Relaxed structures from a DFT study of interstitial F at the 90° Shockley partial in Si (Fd-3m)

They can include metastable forms and reference structures, such as a clean host or a free molecule. Learned potentials proposed many of the starting structures, and made any amorphous part.

The defect in the dipole's cell (FSi576, charge -1), relaxed in r2SCAN:
577
Lattice="18.8433 -18.9121 -0.0004 21.0148 18.9121 -0.0003 0 0 15.3992" pbc="T T T"
Si 16.591 -15.34 0.048
Si 16.479 -12.982 0.023
Si 23.092 -12.992 0.042
Si 18.689 -12.197 0.026
Si 25.262 -12.154 0.041
Si 11.935 -9.849 0.018
Si 25.23 -9.821 -0.001
Si 7.474 -6.665 0.042
Si 9.702 -5.793 0.039
Si 35.403 2.769 0.039
Si 30.761 3.39 0.024
Si 30.735 5.799 0.024
Si 26.25 6.63 0.006
Si 32.966 6.667 0.026
Si 26.267 9.023 0.018
Si 28.498 9.848 0.025
Si 15.166 12.188 0.008
Si 21.756 12.206 0.023
Si 17.349 13 0.012
Si 23.973 12.989 0.038
Si 17.257 15.349 0.039
Si 21.02 -16.154 0.078
Si 9.69 -3.377 0.062
Si 31.805 -2.902 0.06
Si 5.071 -2.753 0.092
Si 38.026 -0.39 0.083
Si 2.499 0.4 0.147
Si 35.802 0.419 0.069
Si 8.652 2.902 0.128
Si 4.351 3.567 0.09
Si 23.877 15.351 0.068
Si 19.436 16.157 0.053
Si 4.751 -0.395 0.236
Si 31.406 -0.618 0.374
Si 9.09 0.622 0.528
Si 11.352 0.634 1.431
Si 29.255 -0.596 1.543
Si 15.716 -0.394 1.705
Si 13.136 -3.474 1.826
Si 19.874 -3.547 1.847
Si 22.106 -2.752 1.849
Si 28.662 -2.849 1.844
Si 15.432 -2.741 1.83
Si 22.353 -0.401 1.8
Si 17.97 0.4 1.779
Si 24.612 0.379 1.76
Si 18.276 2.749 1.831
Si 11.775 2.915 1.79
Si 13.988 3.605 1.813
Si 15.352 -12.192 1.945
Si 15.307 -9.826 1.919
Si 21.955 -9.84 1.924
Si 28.524 -9.781 1.883
Si 10.82 -9.027 1.947
Si 17.534 -9.05 1.914
Si 24.151 -9.028 1.919
Si 17.553 -6.689 1.88
Si 24.17 -6.683 1.89
Si 30.733 -6.745 1.892
Si 32.923 -5.958 1.944
Si 13.079 -5.854 1.877
Si 19.782 -5.905 1.88
Si 26.378 -5.897 1.876
Si 26.437 -3.553 1.853
Si 25.014 2.712 1.888
Si 32.05 2.71 1.943
Si 27.367 3.37 1.925
Si 20.517 3.549 1.853
Si 27.378 5.785 1.931
Si 14.053 5.945 1.853
Si 20.632 5.908 1.88
Si 29.62 6.623 1.949
Si 16.258 6.715 1.87
Si 22.87 6.69 1.896
Si 9.691 6.813 1.871
Si 29.615 9.026 1.947
Si 16.28 9.06 1.9
Si 22.902 9.054 1.92
Si 11.903 9.844 1.885
Si 25.137 9.831 1.935
Si 18.48 9.857 1.911
Si 18.444 12.21 1.939
Si 17.717 -16.139 1.986
Si 19.911 -15.347 1.996
Si 13.133 -12.987 1.951
Si 19.801 -12.991 1.959
Si 21.997 -12.194 1.96
Si 10.824 -6.624 1.952
Si 6.319 -5.894 1.972
Si 32.869 -3.626 1.991
Si 6.245 -3.52 2.007
Si 35.017 -2.762 1.969
Si 8.464 -2.652 2.022
Si 34.836 -0.395 2.014
Si 32.65 0.399 2.041
Si 39.062 0.413 2.029
Si 5.447 2.769 2.027
Si 34.252 3.561 1.959
Si 7.573 3.667 2.04
Si 7.515 6 1.973
Si 25.11 12.205 1.959
Si 20.644 13 1.951
Si 20.545 15.357 1.98
Si 22.742 16.147 1.998
Si 1.443 -0.4 2.066
Si 5.812 0.421 2.191
Si 8.088 -0.313 2.384
Si 12.36 -0.303 3.426
Si 14.648 0.41 3.605
Si 12.015 -2.647 3.743
Si 25.383 -0.54 3.749
Si 19.043 -0.398 3.708
F 26.962 -0.136 3.741
Si 21.29 0.407 3.728
Si 14.992 2.754 3.729
Si 10.775 3.765 3.74
Si 18.635 -9.85 3.846
Si 20.845 -9.066 3.844
Si 14.189 -9.028 3.842
Si 27.431 -9.019 3.81
Si 14.201 -6.655 3.807
Si 20.854 -6.716 3.812
Si 27.437 -6.692 3.806
Si 29.648 -5.968 3.811
Si 16.45 -5.895 3.801
Si 23.062 -5.936 3.813
Si 23.116 -3.599 3.787
Si 29.645 -3.644 3.812
Si 16.537 -3.535 3.761
Si 25.322 -2.86 3.787
Si 18.793 -2.751 3.769
Si 29.441 0.336 3.783
Si 28.679 2.626 3.822
Si 21.606 2.754 3.774
Si 17.214 3.546 3.758
Si 23.878 3.528 3.787
Si 17.322 5.904 3.792
Si 23.981 5.893 3.814
Si 10.783 6.071 3.782
Si 26.244 6.642 3.828
Si 19.54 6.7 3.806
Si 12.999 6.754 3.781
Si 13.001 9.076 3.803
Si 19.572 9.059 3.834
Si 15.199 9.849 3.83
Si 21.789 9.846 3.846
Si 21.021 -16.151 3.932
Si 16.583 -15.344 3.908
Si 16.473 -12.986 3.879
Si 23.095 -12.986 3.893
Si 18.683 -12.205 3.88
Si 25.266 -12.145 3.891
Si 11.958 -9.819 3.87
Si 25.236 -9.809 3.85
Si 7.474 -6.665 3.892
Si 9.703 -5.794 3.89
Si 9.69 -3.376 3.913
Si 5.071 -2.753 3.943
Si 31.779 -2.761 3.879
Si 35.392 2.771 3.908
Si 30.887 3.49 3.88
Si 4.352 3.571 3.942
Si 30.801 5.866 3.87
Si 33.012 6.713 3.879
Si 26.265 9.031 3.853
Si 28.499 9.847 3.873
Si 15.168 12.183 3.863
Si 21.756 12.207 3.874
Si 17.347 13.007 3.867
Si 23.973 12.99 3.887
Si 17.257 15.359 3.901
Si 23.876 15.351 3.921
Si 19.436 16.162 3.911
Si 31.667 -0.376 3.971
Si 38.018 -0.385 3.965
Si 2.499 0.403 4.009
Si 35.791 0.422 3.975
Si 8.65 2.901 3.977
Si 4.75 -0.395 4.091
Si 9.089 0.621 4.377
Si 11.353 0.633 5.281
Si 15.721 -0.394 5.554
Si 17.977 0.398 5.628
Si 11.776 2.915 5.639
Si 28.523 -9.783 5.729
Si 30.732 -6.757 5.73
Si 17.548 -6.694 5.734
Si 24.158 -6.694 5.745
Si 13.079 -5.855 5.728
Si 19.775 -5.909 5.734
Si 26.364 -5.913 5.733
Si 19.864 -3.551 5.705
Si 26.415 -3.573 5.728
Si 13.137 -3.474 5.677
Si 22.092 -2.756 5.712
Si 15.434 -2.741 5.68
Si 22.294 -0.401 5.678
Si 24.519 0.395 5.693
Si 18.279 2.746 5.68
Si 24.994 2.72 5.692
Si 27.344 3.397 5.689
Si 20.519 3.547 5.699
Si 13.989 3.604 5.662
Si 27.367 5.801 5.73
Si 14.054 5.943 5.7
Si 20.633 5.906 5.727
Si 16.259 6.715 5.721
Si 22.871 6.689 5.739
Si 9.691 6.811 5.718
Si 11.904 9.835 5.724
Si 17.713 -16.142 5.844
Si 13.123 -13.002 5.812
Si 19.797 -12.995 5.812
Si 15.342 -12.201 5.803
Si 21.993 -12.199 5.813
Si 15.302 -9.833 5.773
Si 21.949 -9.846 5.775
Si 17.529 -9.055 5.768
Si 10.819 -9.029 5.798
Si 24.144 -9.036 5.773
Si 10.824 -6.625 5.804
Si 6.32 -5.894 5.822
Si 32.907 -5.93 5.772
Si 32.838 -3.588 5.797
Si 28.632 -2.867 5.76
Si 34.995 -2.748 5.824
Si 32.022 2.688 5.839
Si 34.228 3.543 5.837
Si 7.514 5.999 5.822
Si 29.617 6.619 5.786
Si 29.614 9.024 5.797
Si 16.279 9.061 5.752
Si 22.902 9.053 5.766
Si 25.137 9.83 5.778
Si 18.479 9.858 5.761
Si 18.442 12.213 5.791
Si 25.11 12.204 5.807
Si 20.643 13.001 5.802
Si 20.542 15.357 5.835
Si 19.907 -15.35 5.85
Si 6.246 -3.521 5.857
Si 8.464 -2.652 5.873
Si 1.436 -0.402 5.928
Si 34.73 -0.388 5.902
Si 39.052 0.411 5.906
Si 5.447 2.768 5.878
Si 7.573 3.666 5.889
Si 22.74 16.147 5.851
Si 29.14 -0.595 5.98
Si 5.812 0.42 6.044
Si 32.49 0.352 6.008
Si 8.089 -0.313 6.235
Si 12.365 -0.303 7.275
Si 14.654 0.41 7.455
Si 16.528 -3.544 7.615
Si 23.162 -3.546 7.642
Si 18.783 -2.756 7.626
Si 25.374 -2.759 7.646
Si 12.017 -2.646 7.593
Si 19.023 -0.401 7.573
Si 25.581 -0.409 7.601
Si 27.799 0.336 7.607
Si 21.259 0.407 7.605
Si 14.994 2.754 7.579
Si 21.607 2.753 7.619
Si 17.217 3.544 7.607
Si 23.884 3.532 7.624
Si 10.777 3.766 7.589
Si 17.324 5.902 7.64
Si 10.784 6.072 7.63
Si 13.002 6.754 7.628
Si 13.001 9.075 7.647
Si 16.47 -12.991 7.733
Si 23.088 -12.997 7.744
Si 18.681 -12.205 7.733
Si 25.258 -12.161 7.742
Si 11.929 -9.861 7.721
Si 18.639 -9.846 7.698
Si 25.222 -9.83 7.701
Si 14.166 -9.055 7.693
Si 20.85 -9.055 7.696
Si 27.416 -9.052 7.659
Si 7.475 -6.666 7.741
Si 14.188 -6.674 7.659
Si 20.869 -6.699 7.664
Si 27.409 -6.737 7.656
Si 29.63 -6.072 7.665
Si 16.439 -5.907 7.654
Si 23.079 -5.899 7.665
Si 9.703 -5.793 7.74
Si 29.621 -3.779 7.665
Si 31.731 -2.85 7.721
Si 31.119 -0.58 7.733
Si 28.366 2.646 7.677
Si 30.723 3.359 7.727
Si 30.718 5.776 7.721
Si 23.981 5.895 7.658
Si 26.245 6.641 7.66
Si 19.542 6.699 7.654
Si 32.952 6.651 7.729
Si 26.264 9.029 7.694
Si 19.573 9.058 7.682
Si 21.791 9.844 7.694
Si 28.498 9.846 7.722
Si 15.193 9.866 7.673
Si 15.154 12.208 7.7
Si 21.757 12.205 7.723
Si 17.339 13.012 7.716
Si 23.974 12.988 7.735
Si 17.239 15.363 7.75
Si 21.018 -16.157 7.784
Si 16.576 -15.35 7.765
Si 9.692 -3.377 7.762
Si 5.071 -2.754 7.794
Si 37.971 -0.392 7.826
Si 35.385 2.758 7.768
Si 8.653 2.902 7.826
Si 4.348 3.564 7.793
Si 23.877 15.35 7.771
Si 19.422 16.16 7.762
Si 4.75 -0.396 7.944
Si 2.495 0.397 7.866
Si 35.723 0.403 7.85
Si 9.094 0.623 8.225
Si 11.356 0.635 9.128
Si 28.956 -0.569 9.389
Si 15.717 -0.394 9.412
Si 13.136 -3.476 9.528
Si 28.604 -2.875 9.549
Si 15.431 -2.742 9.533
Si 22.325 -0.389 9.531
Si 17.971 0.399 9.492
Si 24.557 0.408 9.528
Si 18.281 2.747 9.531
Si 11.778 2.917 9.489
Si 20.523 3.547 9.549
Si 13.992 3.605 9.511
Si 14.055 5.945 9.549
Si 15.316 -12.222 9.649
Si 15.29 -9.85 9.621
Si 21.944 -9.851 9.625
Si 28.522 -9.794 9.579
Si 17.52 -9.063 9.617
Si 10.813 -9.035 9.647
Si 24.136 -9.045 9.622
Si 30.736 -6.793 9.585
Si 17.546 -6.699 9.583
Si 24.148 -6.704 9.593
Si 13.077 -5.858 9.579
Si 19.776 -5.908 9.584
Si 26.348 -5.934 9.578
Si 32.898 -5.934 9.626
Si 26.407 -3.601 9.564
Si 19.871 -3.548 9.556
Si 22.101 -2.743 9.563
Si 24.951 2.746 9.569
Si 27.254 3.491 9.587
Si 20.634 5.906 9.577
Si 27.333 5.861 9.608
Si 29.599 6.613 9.643
Si 16.26 6.717 9.566
Si 22.872 6.689 9.588
Si 9.691 6.803 9.569
Si 29.611 9.019 9.648
Si 16.278 9.064 9.592
Si 22.903 9.052 9.615
Si 11.908 9.808 9.581
Si 25.138 9.828 9.624
Si 18.479 9.857 9.609
Si 18.439 12.212 9.637
Si 17.71 -16.148 9.694
Si 19.904 -15.355 9.701
Si 13.089 -13.041 9.656
Si 19.794 -12.999 9.662
Si 21.989 -12.204 9.663
Si 10.822 -6.629 9.653
Si 6.32 -5.895 9.671
Si 32.825 -3.59 9.654
Si 6.248 -3.522 9.706
Si 8.466 -2.652 9.721
Si 34.973 -2.737 9.669
Si 34.548 -0.395 9.735
Si 32.172 0.244 9.738
Si 31.935 2.628 9.661
Si 5.449 2.766 9.727
Si 34.165 3.495 9.673
Si 7.574 3.663 9.739
Si 7.514 5.994 9.672
Si 25.111 12.202 9.654
Si 20.641 12.998 9.651
Si 20.538 15.355 9.681
Si 22.737 16.142 9.701
Si 1.422 -0.408 9.78
Si 39.029 0.402 9.754
Si 5.822 0.419 9.89
Si 8.096 -0.313 10.082
Si 12.36 -0.302 11.126
Si 27.898 0.304 11.292
Si 14.646 0.413 11.307
Si 12.014 -2.646 11.442
Si 19.042 -0.4 11.428
Si 25.644 -0.397 11.422
Si 14.995 2.757 11.43
Si 10.776 3.764 11.44
Si 18.636 -9.848 11.546
Si 25.225 -9.827 11.549
Si 14.165 -9.057 11.541
Si 20.849 -9.054 11.544
Si 27.42 -9.051 11.508
Si 14.189 -6.674 11.507
Si 20.871 -6.697 11.513
Si 27.414 -6.734 11.5
Si 29.632 -6.056 11.494
Si 16.441 -5.907 11.503
Si 23.083 -5.894 11.513
Si 29.623 -3.755 11.466
Si 16.532 -3.543 11.465
Si 23.176 -3.539 11.488
Si 18.789 -2.753 11.476
Si 25.392 -2.749 11.478
Si 21.288 0.409 11.462
Si 28.368 2.636 11.495
Si 21.597 2.758 11.483
Si 17.22 3.548 11.458
Si 23.86 3.545 11.498
Si 17.324 5.907 11.49
Si 23.97 5.906 11.52
Si 10.784 6.069 11.482
Si 13.003 6.745 11.483
Si 19.544 6.698 11.506
Si 26.225 6.674 11.535
Si 13.004 9.064 11.505
Si 19.574 9.056 11.531
Si 21.793 9.84 11.546
Si 15.196 9.854 11.52
Si 15.158 12.191 11.542
Si 21.025 -16.156 11.629
Si 16.559 -15.358 11.605
Si 16.46 -12.998 11.577
Si 23.092 -12.995 11.592
Si 18.674 -12.208 11.579
Si 25.261 -12.159 11.591
Si 11.927 -9.863 11.569
Si 7.474 -6.665 11.591
Si 9.702 -5.794 11.589
Si 9.691 -3.377 11.612
Si 31.746 -2.867 11.609
Si 5.073 -2.756 11.641
Si 35.36 2.748 11.6
Si 30.72 3.35 11.573
Si 4.354 3.566 11.641
Si 30.717 5.771 11.574
Si 32.948 6.648 11.576
Si 26.256 9.05 11.557
Si 28.496 9.848 11.573
Si 21.758 12.201 11.571
Si 17.337 13.011 11.562
Si 23.977 12.98 11.586
Si 23.88 15.343 11.618
Si 17.235 15.364 11.587
Si 19.418 16.159 11.606
Si 37.923 -0.397 11.662
Si 2.512 0.4 11.699
Si 35.643 0.386 11.662
Si 8.652 2.9 11.677
Si 4.759 -0.398 11.786
Si 31.231 -0.588 11.854
Si 9.092 0.621 12.077
Si 11.353 0.635 12.981
Si 29.037 -0.608 13.075
Si 15.715 -0.393 13.257
Si 17.968 0.401 13.335
Si 11.777 2.916 13.34
Si 28.522 -9.791 13.431
Si 30.733 -6.776 13.427
Si 17.551 -6.695 13.432
Si 24.16 -6.694 13.439
Si 13.077 -5.857 13.426
Si 19.782 -5.904 13.434
Si 26.365 -5.922 13.422
Si 26.427 -3.585 13.4
Si 13.135 -3.475 13.376
Si 19.88 -3.544 13.404
Si 28.644 -2.897 13.381
Si 15.43 -2.741 13.38
Si 22.113 -2.739 13.409
Si 22.374 -0.389 13.382
Si 24.631 0.401 13.371
Si 18.28 2.749 13.386
Si 24.969 2.743 13.419
Si 20.522 3.549 13.412
Si 27.273 3.478 13.425
Si 13.99 3.606 13.364
Si 14.054 5.945 13.405
Si 20.633 5.908 13.434
Si 16.259 6.718 13.418
Si 9.691 6.805 13.42
Si 16.278 9.064 13.445
Si 11.904 9.82 13.428
Si 17.717 -16.144 13.528
Si 19.91 -15.35 13.542
Si 13.1 -13.023 13.503
Si 19.799 -12.995 13.507
Si 15.326 -12.213 13.496
Si 21.993 -12.199 13.509
Si 15.295 -9.843 13.469
Si 21.95 -9.845 13.473
Si 17.525 -9.058 13.466
Si 10.814 -9.032 13.495
Si 24.144 -9.037 13.47
Si 10.822 -6.627 13.501
Si 32.914 -5.97 13.479
Si 6.319 -5.895 13.521
Si 32.856 -3.641 13.509
Si 34.991 -2.758 13.525
Si 31.966 2.651 13.519
Si 34.191 3.517 13.518
Si 27.341 5.853 13.454
Si 7.514 5.995 13.522
Si 29.603 6.619 13.492
Si 22.871 6.689 13.452
Si 29.612 9.023 13.497
Si 22.902 9.053 13.473
Si 25.138 9.826 13.493
Si 18.48 9.856 13.457
Si 18.442 12.21 13.48
Si 25.111 12.201 13.514
Si 20.643 12.997 13.496
Si 20.542 15.353 13.523
Si 22.741 16.142 13.543
Si 6.247 -3.522 13.556
Si 8.464 -2.652 13.571
Si 1.44 -0.406 13.602
Si 34.618 -0.41 13.631
Si 39.057 0.408 13.555
Si 5.449 2.766 13.577
Si 7.574 3.664 13.589
Si 32.314 0.295 13.734
Si 5.818 0.419 13.74
Si 8.092 -0.313 13.933
Si 12.359 -0.303 14.976
Si 28.094 0.306 15.128
Si 25.769 -0.405 15.249
Si 14.646 0.41 15.155
Si 29.643 -6.034 15.347
Si 16.442 -5.903 15.35
Si 29.65 -3.728 15.332
Si 16.531 -3.541 15.311
Si 23.191 -3.532 15.331
Si 18.787 -2.753 15.319
Si 25.415 -2.742 15.318
Si 12.014 -2.646 15.292
Si 19.037 -0.4 15.265
Si 21.282 0.406 15.287
Si 28.427 2.651 15.327
Si 14.991 2.754 15.281
Si 21.614 2.753 15.337
Si 17.212 3.548 15.308
Si 10.776 3.766 15.29
Si 17.321 5.906 15.34
Si 10.783 6.072 15.334
Si 12.999 6.758 15.335
Si 18.646 -9.839 15.394
Si 14.172 -9.048 15.39
Si 20.859 -9.047 15.393
Si 27.425 -9.039 15.359
Si 14.191 -6.668 15.355
Si 20.882 -6.689 15.361
Si 27.424 -6.718 15.351
Si 23.096 -5.887 15.36
Si 23.894 3.527 15.362
Si 23.984 5.892 15.376
Si 19.539 6.702 15.357
Si 12.999 9.081 15.358
Si 19.571 9.06 15.382
Si 21.789 9.846 15.397
Si 15.198 9.853 15.377
